Computed values

Task: estimate the r2SCAN meta-GGA result for La3Tl [Pm-3m] (remark: the magnetic order is undecided).
Answer: maximum local magnetic moment 0.23 μB, magnetic polarization J 0.09 T, magnitude of the spin polarisation of the Fermi-level density of states 17 % and energy of the lowest non-ferromagnetic order relative to the ferromagnetic state 3 meV per magnetic atom

Task: estimate the r2SCAN meta-GGA result for Sr5Ti5O13 [P-1].
Answer: maximum local magnetic moment 0.38 μB, magnetic polarization J 0.16 T, magnitude of the spin polarisation of the Fermi-level density of states 97 % and energy of the lowest non-ferromagnetic order relative to the ferromagnetic state 16 meV per magnetic atom

Q: What does r2SCAN+U give for SrFeTi(PO4)3 [R3c]?
A: The maximum local magnetic moment is 4.05 μB, the magnetic polarization J is 0.00 T and the energy of the lowest non-ferromagnetic order relative to the ferromagnetic state is -19 meV per magnetic atom.

Q: What does r2SCAN meta-GGA give for Fe15GaGe4 [R-3m]?
A: The maximum local magnetic moment is 2.72 μB, the magnetic polarization J is 1.77 T, the magnitude of the spin polarisation of the Fermi-level density of states is 54 % and the energy of the lowest non-ferromagnetic order relative to the ferromagnetic state is 28 meV per magnetic atom.

Q: What does r2SCAN meta-GGA give for Nd2GaTe [Cmcm] (remark: 4f moments left out; the magnetic order is undecided)?
A: The maximum local magnetic moment is 0.09 μB, the magnetic polarization J is 0.04 T, the magnitude of the spin polarisation of the Fermi-level density of states is 2 % and the energy of the lowest non-ferromagnetic order relative to the ferromagnetic state is 1 meV per magnetic atom.

Task: estimate the r2SCAN meta-GGA result for Zr2B [R-3m] (remark: the magnetic order is undecided).
Answer: maximum local magnetic moment 0.06 μB, magnetic polarization J 0.00 T, magnitude of the spin polarisation of the Fermi-level density of states 0.00 % and energy of the lowest non-ferromagnetic order relative to the ferromagnetic state -5 meV per magnetic atom

Task: estimate the r2SCAN meta-GGA result for Co6Si2B [P-62m].
Answer: maximum local magnetic moment 1.47 μB, magnetic polarization J 0.00 T, magnitude of the spin polarisation of the Fermi-level density of states 0.00 % and energy of the lowest non-ferromagnetic order relative to the ferromagnetic state -7 meV per magnetic atom

Task: estimate the r2SCAN+D4 result for MoBr2Cl2 [P2/c] (remark: the magnetic order is undecided).
Answer: maximum local magnetic moment 1.40 μB, magnetic polarization J 0.17 T and energy of the lowest non-ferromagnetic order relative to the ferromagnetic state 2 meV per magnetic atom

Task: estimate the r2SCAN meta-GGA result for Gd3CuO6 [P-1].
Answer: maximum local magnetic moment 6.85 μB, magnetic polarization J 0.00 T and energy of the lowest non-ferromagnetic order relative to the ferromagnetic state -4 meV per magnetic atom

Q: What does HSE06 hybrid DFT give for Cs3Co2F9 [C2/c]?
A: The maximum local magnetic moment is 3.11 μB and the magnetic polarization J is 0.00 T.

Q: What does r2SCAN meta-GGA give for Mn6Co5Ga [Pmmm]?
A: The maximum local magnetic moment is 3.37 μB, the magnetic polarization J is 1.48 T, the magnitude of the spin polarisation of the Fermi-level density of states is 22 % and the energy of the lowest non-ferromagnetic order relative to the ferromagnetic state is -121 meV per magnetic atom.

Task: estimate the r2SCAN meta-GGA result for CsNiO2 [C2/m] (remark: the magnetic order is undecided).
Answer: maximum local magnetic moment 0.67 μB, magnetic polarization J 0.00 T and energy of the lowest non-ferromagnetic order relative to the ferromagnetic state -1 meV per magnetic atom

Q: What does r2SCAN+U give for MnPtF6 [R-3]?
A: The maximum local magnetic moment is 4.20 μB, the magnetic polarization J is 0.00 T and the energy of the lowest non-ferromagnetic order relative to the ferromagnetic state is -6 meV per magnetic atom.

Q: What does r2SCAN meta-GGA give for La2IrO6 [P2_12_12_1]?
A: The maximum local magnetic moment is 1.10 μB, the magnetic polarization J is 0.00 T and the energy of the lowest non-ferromagnetic order relative to the ferromagnetic state is -17 meV per magnetic atom.

Q: What does r2SCAN meta-GGA give for NdCu2Al [P63/mmc] (remark: 4f moments left out; the magnetic order is undecided)?
A: The maximum local magnetic moment is 0.06 μB, the magnetic polarization J is 0.04 T and the magnitude of the spin polarisation of the Fermi-level density of states is 26 %.

Q: What does r2SCAN meta-GGA give for double perovskite Eu2HoTaO6 (remark: 4f moments left out)?
A: The maximum local magnetic moment is 6.68 μB, the magnetic polarization J is 0.00 T and the energy of the lowest non-ferromagnetic order relative to the ferromagnetic state is -2 meV per magnetic atom.